DFT results

LAK on r2SCAN geometries run on InGaZnO4 in the amorphous state, O atom (bonded to 2 Ga and 2 Zn; 3.48 Å from the defect) at an O vacancy holding one H (charge +1; as H on metal; the missing O was bonded to 2 In, 1 Ga and 1 Zn; nearest metals Ga at 2.0 Å, In at 2.3 Å, Zn at 2.3 Å, In at 2.4 Å and Zn at 3.3 Å) (remark: such values missed their lab check; a learned potential made the glass) finished: ¹⁷O QCC (C_Q) = 4.15 MHz